Formula	Symmetry	Method	C11 [GPa]	C12 [GPa]	C13 [GPa]	C22 [GPa]	C23 [GPa]	C33 [GPa]
GaHf5S8	#12	DFT (r2SCAN)	100	24.7	35.5	137	45.5	78.4